## CuRh2O4 in Fd-3m
PW91+U results
net moment: 0.11 μB per atom